Computed values

compound, system, method, remark, result
pristine (-111) facet of m-HfO2, "Si atom (in Cl3Si; bonded to 3 Cl, and to Hf of the surface) of the adsorbed product of the step SiCl3* → SiCl2* + Cl* (earlier: Si2Cl6 dissociates at its bond to SiCl3; SiCl3 = trichlorosilyl), coverage 0.76 × 10¹⁴ cm⁻²", HSE06 ΔSCF on r²SCAN+rVV10 geometries, not checked against measurements; the product may have lower forms, ΔBE(Si 2p3/2) vs. Si bonded to 3 Cl and Si in Si2Cl6(g) -2.33 eV
AlN(10-10) with one NH2 adsorbed at each top-layer Al site and one H at each top-layer N site, "Si atom (in C4H13N2Si; bonded to H and 2 N, and to N of the surface) of the adsorbed product of the step N-H* + SiH(NMe2)3 → N-SiH(NMe2)2* + HNMe2, coverage 1.08 × 10¹⁴ cm⁻²", r²SCAN ΔSCF on r²SCAN+rVV10 geometries, not checked against measurements; the product may have lower forms, Si 2p3/2 BE shift relative to Si bonded to H and 3 N in gaseous SiH(NMe2)3 -1.12 eV; initial-state part of the Si 2p3/2 shift (relative to Si bonded to H and 3 N in gaseous SiH(NMe2)3) -0.15 eV; final-state (screening) part of the Si 2p3/2 shift (relative to Si bonded to H and 3 N in gaseous SiH(NMe2)3) -0.97 eV
OH-terminated anatase TiO2(001) (4.7 terminal OH nm⁻²), "Si atom (in C4H12NSi; bonded to 2 H and N, and to O of the surface) of the adsorbed product of the step O-H* + SiH2(NEt2)2 → O-SiH2(NEt2)* + HNEt2, coverage 0.78 × 10¹⁴ cm⁻²", PBEsol ΔSCF on r²SCAN+rVV10 geometries, not checked against measurements; the real surface's full reconstruction is left out; the product may have lower forms, shift in Si 2p3/2 binding energy from Si bonded to 2 H and 2 N in gas-phase SiH2(NEt2)2 0.14 eV
hydroxylated α-Al2O3(0001) termination with 15.3 μ-OH/nm², "Si atom (in C2H7NSi; bonded to H and N, and to 2 O of the surface) of the adsorbed product of the step O-H* + O-SiH(NMe2)2* → (O)2SiH(NMe2)* + HNMe2 (earlier: SiH(NMe2)3 binds at O-H and loses NMe2 as HNMe2), coverage 0.73 × 10¹⁴ cm⁻²", PBEsol ΔSCF on r²SCAN+rVV10 geometries, not checked against measurements; the product may have lower forms, Si 2p3/2 BE shift relative to Si bonded to H and 3 N in gaseous SiH(NMe2)3 -0.60 eV